Computed values

Task: estimate the r2SCAN+rVV10 result for monoclinic NpCrRb2Se4 (space group P2/m).
Answer: volume magnetization μ0M 0.36 T and Fermi-level spin polarization 100 %

Task: estimate the r2SCAN result for hexagonal Ni13Yb3B2 (space group P6/mmm).
Answer: volume magnetization μ0M 0.23 T and Fermi-level spin polarization -74 %